Computed values

Crystal & System & Method & Remark & Result \\
\hline
an isolated pair of neutral Sn and Sb atoms & lowest electronic state found, relative to the separate atoms & scalar-relativistic r2SCAN & not checked against measurements & interaction energy (0.35 Å apart) 9396.9 eV; interaction energy (0.4 Å apart) 6554.2 eV; interaction energy (0.45 Å apart) 4766.1 eV; interaction energy (0.5 Å apart) 3543.1 eV; interaction energy (0.6 Å apart) 2011.3 eV; interaction energy (0.7 Å apart) 1172.7 eV \\
isolated Ca⁰–Mo⁰ atom pair & most stable electronic state found, E = 0 for the dissociated atoms & scalar-relativistic PBE0 & not checked against measurements & interaction energy (0.6 Å apart) 855.2 eV; interaction energy (0.7 Å apart) 517.0 eV; interaction energy (0.8 Å apart) 311.2 eV; interaction energy (0.9 Å apart) 189.3 eV; interaction energy (1 Å apart) 120.1 eV; interaction energy (1.1 Å apart) 77.41 eV \\
isolated In⁰–Ba⁰ atom pair & most stable electronic state found, E = 0 for the dissociated atoms & scalar-relativistic r2SCAN & not checked against measurements & interaction energy (0.35 Å apart) 9809.0 eV; interaction energy (0.4 Å apart) 6862.5 eV; interaction energy (0.45 Å apart) 4935.4 eV; interaction energy (0.5 Å apart) 3636.4 eV; interaction energy (0.6 Å apart) 2024.9 eV; interaction energy (0.7 Å apart) 1195.9 eV \\
an isolated pair of neutral B and Kr atoms & lowest electronic state found, relative to the separate atoms & scalar-relativistic PBE0 & not checked against measurements & interaction energy (2.6 Å apart) 0.108 eV; interaction energy (2.8 Å apart) 0.037 eV; interaction energy (3 Å apart) 0.005 eV \\
an isolated pair of neutral B and Ti atoms & lowest electronic state found, relative to the separate atoms & scalar-relativistic LDA & not checked against measurements & interaction energy (0.8 Å apart) 53.44 eV; interaction energy (0.9 Å apart) 29.43 eV; interaction energy (1 Å apart) 15.87 eV; interaction energy (1.1 Å apart) 8.024 eV; interaction energy (1.2 Å apart) 3.421 eV; interaction energy (1.3 Å apart) 0.596 eV \\
isolated Ge⁰–Ta⁰ atom pair & most stable electronic state found, E = 0 for the dissociated atoms & scalar-relativistic LDA & not checked against measurements & interaction energy (0.8 Å apart) 460.5 eV; interaction energy (0.9 Å apart) 278.6 eV \\
isolated Tc⁰–Os⁰ atom pair & most stable electronic state found, E = 0 for the dissociated atoms & scalar-relativistic r2SCAN & not checked against measurements; r2SCAN's free Tc atom has a configuration that isn't the lowest in CCSD(T); lacks spin-orbit coupling, which matters here & interaction energy (1.8 Å apart) -2.231 eV; interaction energy (2 Å apart) -3.534 eV \\
isolated P⁰–K⁰ atom pair & most stable electronic state found, E = 0 for the dissociated atoms & scalar-relativistic PBE0 & not checked against measurements & interaction energy (1.6 Å apart) 6.949 eV; interaction energy (1.8 Å apart) 3.452 eV; interaction energy (2 Å apart) 1.778 eV; interaction energy (2.2 Å apart) 0.354 eV; interaction energy (2.4 Å apart) -0.509 eV; interaction energy (2.6 Å apart) -0.969 eV \\
isolated Co⁰–Os⁰ atom pair & most stable electronic state found, E = 0 for the dissociated atoms & scalar-relativistic PBE0 & not checked against measurements; lacks spin-orbit coupling, which matters here & interaction energy (1.6 Å apart) 4.383 eV; interaction energy (1.8 Å apart) -0.149 eV; interaction energy (2 Å apart) -1.580 eV \\
isolated Br⁰–Ru⁰ atom pair & most stable electronic state found, E = 0 for the dissociated atoms & scalar-relativistic ωB97M-V & not checked against measurements & interaction energy (0.3 Å apart) 9521.4 eV; interaction energy (0.35 Å apart) 6361.4 eV; interaction energy (0.4 Å apart) 4469.7 eV; interaction energy (0.45 Å apart) 3224.0 eV; interaction energy (0.5 Å apart) 2294.8 eV; interaction energy (0.6 Å apart) 1240.3 eV \\
isolated V⁰–Pd⁰ atom pair & most stable electronic state found, E = 0 for the dissociated atoms & scalar-relativistic ωB97M-V & not checked against measurements & interaction energy (0.6 Å apart) 988.4 eV; interaction energy (0.7 Å apart) 546.4 eV; interaction energy (0.8 Å apart) 312.5 eV; interaction energy (0.9 Å apart) 186.1 eV; interaction energy (1 Å apart) 113.8 eV; interaction energy (1.1 Å apart) 69.78 eV \\
isolated Xe⁰–Pb⁰ atom pair & most stable electronic state found, E = 0 for the dissociated atoms & scalar-relativistic PBE0 & not checked against measurements & interaction energy (0.9 Å apart) 613.4 eV; interaction energy (1 Å apart) 392.2 eV; interaction energy (1.1 Å apart) 255.1 eV \\